Q: What does DFT-PBEsol give for SrZn2Ge2 (I4/mmm)?
A: The density of states N(E) averaged over approximately EF ± 0.2 eV is 0.236 states/eV per atom.

Q: What does PET-OMat-S (machine-learned potential) give for tetragonal Co3Pt2Ni3 (P4mm)?
A: The enthalpy of formation is -0.1 eV/atom.

Task: estimate the PBE+D3 result for orthorhombic KCuAgI3 (Pmm2).
Answer: bulk modulus B0 24 GPa

Q: What does PBE+D3(BJ) give for monoclinic GeS2O6 (P2_1/c) (remark: doubtful: it includes the strain energy of another functional's geometry)?
A: The enthalpy of formation is -1.2 eV/atom.